| Crystal | Space group | Case | Method | Remark | Result |
|---|---|---|---|---|---|
| Cr_W with an adjacent S vacancy in freestanding single-layer 2H-WS₂ | - | - | hybrid DFT (HSE06) | the spin is unsure; may be a broken-symmetry spin state; such sites, shapes and spins missed their lab check | M_tot (spin only, q = +1) 1 Bohr magnetons |
| gas-phase dissociative ionization e⁻ + nPrSH → C2H5⁺ + CH2SH + 2 e⁻ | - | parent molecule: 1-propanethiol | r2SCAN-D4//ωB97X-D3(BJ) | not checked against measurements | thermodynamic threshold energy at 0 K 11.37 eV |
| amorphous HfO₂ with 6.7 OH/nm² | - | reaction [C2H3O2]* + HfCp2Cl2 → Cl* + [C2H3O2]Hf(C5H5)2Cl* (HfCp2Cl2 = dichlorobis(cyclopentadienyl)hafnium) at a full inhibitor layer of acetic acid (bound by AcOH + OH* → C2H3O2* + H2O; 6.7 per nm²), less one molecule per cell,, lateral cell area 1.19 nm², under 10 Pa of gas | transition-state theory on r2SCAN+rVV10 | not checked against measurements; an unconfirmed saddle; one patch of a glass that a learned potential made; with estimated vibrations | log10 of the frequency factor for reaction of the adsorbed molecule in s⁻¹ at 250 °C 13.4; log10 of the surface reaction rate constant relative to the adsorbed state, k in s⁻¹, T = 250 °C 0.7 |
| MgO | Fm-3m | P on O's site, net spin 1 μB at charge +2 and 2 μB at charge +1 | HISS | one charge is never the lowest (negative U); a lower electronic state was found; such values missed their lab check | Franck–Condon relaxation energy in charge state +2 after a vertical transition from charge state +1 2.07 eV; Franck–Condon relaxation energy in charge state +1 after a vertical transition from charge state +2 3.60 eV |
| In-Ga-Zn oxide (amorphous, 1:1:2 metal atomic ratio) | - | O atom (bonded to 1 Ga and 2 Zn; 2.64 Å from the defect) at an O vacancy holding two H (charge 0; as two H on metals; the missing O was bonded to 3 In and 1 Zn; nearest metals In at 2.1 Å, Zn at 2.3 Å, In at 2.5 Å, In at 2.6 Å and Zn at 3.4 Å) | LAK on r2SCAN geometries | such values missed their lab check; a learned potential made the glass; includes a lasting rearrangement of the glass; the sign means little, as η is near 1 | ¹⁷O quadrupole coupling constant (C_Q) -2.91 MHz |
| amorphous Al₂O₃ with 7.2 OH/nm² | - | reaction O-[C3H7Cl2Si]* + MoO2Cl2 → O-MoOCl2(O[C3H7Cl2Si])* at a full inhibitor layer of trichloro(propyl)silane (bound by Si(nPr)Cl3 + H* → SiC3H7Cl2* + HCl; 2.7 per nm²), lateral cell area 1.11 nm², under 10 Pa of gas | transition-state theory on r2SCAN+rVV10 | not checked against measurements; an unconfirmed saddle; one patch of a glass that a learned potential made; the slab has a lower form; with estimated vibrations | log10 of the frequency factor for reaction of the adsorbed molecule in s⁻¹ at 400 °C 11.4; log10 of the surface reaction rate constant relative to the adsorbed state, k in s⁻¹, T = 400 °C 3.9 |
| hexagonal SiC (silicon carbide) | P6₃mc | I2 stacking fault on (0001) | DFT (r2SCAN) | - | excess volume per unit fault area, ΔV/A -0.016 Å; fault-induced potential step ΔV (electron potential energy), crossing towards the cation face -0.254 eV |
| cubic boron nitride | - | - | HSE06 (partly with r2SCAN force constants) | - | phonon cutoff frequency 39.5 THz; speed of sound of the slow TA branch averaged over all directions 10.5 km/s; fast S-wave velocity VS1 averaged over propagation directions 11.4 km/s; compressional wave speed averaged over propagation directions 16.6 km/s |
| anatase-phase TiO₂ in which 3 Ga and 3 Ta replace Ti atoms in a cell of 8 formula units | - | disorder modeled by one quasirandom supercell at zero stress | HSE06 on r2SCAN+rVV10 geometries | the same calculation in r2SCAN+rVV10 missed its lab check; these methods wrongly put other TiO2 phases below rutile | E_rel (rutile reference) -11.9 meV per formula unit |
| Mn at a (101̄1)[12̄10] STGB in hcp Ru | - | dopant on Ru site, 7.6 dopant atoms/nm² | DFT (LDA) | the functionals differ on the solute's moment | magnetic moment of the Mn solute 0.00 Bohr magnetons |
| gas-phase reaction Se(NEt2)2 + H2O → Se(NEt2)(OH) + HNEt2 | - | - | ωB97M-V//PBE0-D3(BJ) | not checked against measurements; the barrier from the reactants' complex may be much higher | one-step barrier height in enthalpy at 298 K with respect to the free reactants 125.3 kJ mol⁻¹; one-step Gibbs free energy barrier at 298 K and 1 bar relative to the separated reactants 171 kJ mol⁻¹; one-step Gibbs free energy barrier at 500 K and 1 bar relative to the separated reactants 203 kJ mol⁻¹; one-step Gibbs free energy barrier at 700 K and 1 bar relative to the separated reactants 235 kJ mol⁻¹ |
| TiF₄* + AlI₂* -> AlFI₂* + TiF₃* on γ-TiAl(110) with Al termination | - | - | rev-vdW-DF2 | this method missed its lab check | barrier height from the separately adsorbed reactants 0.61 eV |
| Al6 cluster on Rh(111) | - | best structure from the search, no reaction with the substrate | r2SCAN+rVV10 | this method missed its lab check; a larger cell may hold a lower, longer shape; the program warned about an electronic state; the slab's magnetism may be an artefact | energy released per atom when isolated adatoms aggregate into the cluster (positive if exothermic) 0.22 eV; energy required to detach a single atom from the cluster onto the bare surface as an isolated adatom 0.45 eV; energy per atom relative to the bulk metal -1.23 eV; cohesive energy per atom of the adsorbed cluster, including its bonding to the surface, vs. free atoms (positive = bound) 4.97 eV; reaction energy for dissociation into adsorbed fragments of 4 and 2 atoms 0.69 eV; reaction energy for dissociation into adsorbed fragments of 3 and 3 atoms 0.42 eV |
| one adsorbed Ir atom on a (110)-oriented Ta substrate compressed by 3% along both in-plane directions | - | - | transition-state theory on RPBE with r2SCAN+rVV10's prefactor | not checked against measurements | hopping rate per path in the easiest direction at 25 °C 0.83 s⁻¹; hopping rate per path in the easiest direction at 100 °C 230 s⁻¹; hopping rate per path in the easiest direction at 250 °C 150000 s⁻¹; hopping rate per path in the easiest direction at 400 °C 5.2e+06 s⁻¹ |
| Al-site Mg at the [11̄0] symmetric tilt Σ3 (112) grain boundary in CsCl-type NiAl | - | ground-state solute position, one solute per 0.80 nm² of boundary | DFT (r2SCAN) | - | shortest Mg-Ni distance from the solute 2.51 Å; shortest Mg-Al distance from the solute 2.62 Å; Bader charge of the magnesium solute 1.58 e; volume of the Voronoi polyhedron around the Mg solute 12.9 Å^3 |
| the reaction SiHOH* → SiOH* + H* on Mo(111) | - | - | harmonic transition-state theory on optB88-vdW//rev-vdW-DF2 | the same calculation in rev-vdW-DF2 missed its lab check on barriers | log10 of the rate constant of the forward reaction in s⁻¹ at 200 °C 11.8; log10 of the rate constant of the forward reaction in s⁻¹ at 300 °C 12.0; log10 of the rate constant of the forward reaction in s⁻¹ at 400 °C 12.2; 300 °C reverse rate constant per site at unit coverages, log10(k/s⁻¹) 9.3 |
| the gas-phase ion-pair formation e⁻ + SiH(NEt2) → Si(NEt2)⁺ + H⁻ + e⁻ | - | - | ωB97M-V//ωB97X-D3(BJ) | not checked against measurements | thermodynamic threshold energy at 0 K 8.39 eV |
| amorphous Si₃N₄ with 4.3×10¹⁴ cm⁻² NH₂ and 4.3×10¹⁴ cm⁻² NH | - | HfCl4 adsorbed on a full inhibitor layer of butanoic acid (bound by nPrCOOH + NH2* → C4H7O2* + NH3; 4.3 per nm²), less one molecule per cell,, supercell area of 1.16 nm² | ωB97M-V//r2SCAN+rVV10 | not checked against measurements; one patch of a glass that a learned potential made; the slab has a lower form | non-dissociative adsorption energy (negative if bound) -1.66 eV |
| Pca2_1 Hf₀.₅Zr₀.₅O₂ (110) slab in vacuum (8 cation layers) | - | c as the polar axis, Hf layers alternating with Zr layers, each surface carrying 3 adsorbed NH₃ per 37 Å² | LDA on r2SCAN+rVV10 geometries | not checked against measurements; some molecules are loosely bound and turn easily; sensitive to the arrangement of H | vacuum-level difference ΔE_vac between the two sides (absolute value) 0.01 eV |
| AlMe2Cl adsorbed on bare monoclinic ZrO2(001) | - | coverage 0.93 per nm², intact | r2SCAN+rVV10 | the surface is metastable, as it has a lower form; at best metastable, as a reacted form is lower in r2SCAN+rVV10; a bond of the surface opens | total Bader charge summed over the adsorbate atoms, net of nuclear charge 0.12 e; vacuum energy level shift on adsorption 0.03 eV |
| La-doped polar orthorhombic HfO₂ (Pca2₁) with La on 6.25% of cation sites and charge-compensating vacancies on 1.56% of O sites | - | (111) film, -1% epitaxial strain, one Hf₃₀La₂O₆₃ SQS supercell | DFT (PBEsol) | not checked against measurements | direction-averaged clamped-strain static permittivity 22.7; κ along the surface normal of the film (static, fixed strain) 23.7; orientationally averaged ε∞ 5.12; static dielectric constant along the long a axis at fixed strain 20.5; εb at fixed strain (static) 24.2; εc at fixed strain (static, polar axis) 23.3 |
| Σ13 (31-40)[0001] symmetric tilt grain boundary in hcp Zr | - | - | DFT (r2SCAN) | may depend on the cell's size | shortest Zr–Zr interatomic distance 2.86 Å |
| O interstitial defect in amorphous InGaZnO₄, cooling rate = 3 K/ps | - | at a site where it rests at charge 0 as a peroxide ion, with O bonded to Zn at 1.97 Å, Ga at 2.11 Å, In at 2.29 Å, and O bonded to Zn at 2.08 Å, Zn at 2.14 Å | HISS | a learned potential made the glass; not checked against measurements, and a related check on crystals missed; one site in one model; includes a lasting rearrangement of the glass | transition level (−2/0) below Ec 1.53 eV; transition level (−2/0) above Ev 1.96 eV |
| Ca-doped polar orthorhombic Hf₀.₅Zr₀.₅O₂ (Pca2₁) with Ca on 3.12% of cation sites and charge-compensating vacancies on 1.56% of O sites | - | single-domain (111) epitaxial film at +1% in-plane biaxial strain, single Zr₁₆Hf₁₅CaO₆₃ SQS, 1 ∥ long axis, 3 ∥ polarization defined relative to the fluorite phase | DFT (LDA) | not checked against measurements | C11 370 GPa; C22 387 GPa; C33 382 GPa; C23 131 GPa; C13 123 GPa; C12 152 GPa |